Ba3SrAu2O (space group Cmmm); r2SCAN (remark: doubtful: it includes the strain energy of another functional's geometry); energy relative to the Immm ordering 45.26 meV per atom
Al3P2As (space group C2/c); HSE06 (remark: doubtful: it includes the strain energy of another functional's geometry); energy relative to the Immm ordering 1.633 meV per atom